Simulation summary

| Crystal | Symmetry | Theory | Result |
|---|---|---|---|
| tetragonal La₅Cu₄P₄O₄Cl₂ | I4/mmm | r2SCAN | mean Bader basin volume (La) 19.3 Å³; mean Bader basin volume (Cu) 13.0 Å³; mean Bader basin volume (P) 20.9 Å³; mean Bader basin volume (O) 13.0 Å³; mean Bader basin volume (Cl) 26.7 Å³ |
| Sr2Pt4Al3Si | P-4m2 | r2SCAN | mean Bader basin volume (Sr) 17.4 Å³; mean Bader basin volume (Pt) 30.4 Å³; mean Bader basin volume (Al) 7.4 Å³; mean Bader basin volume (Si) 15.0 Å³ |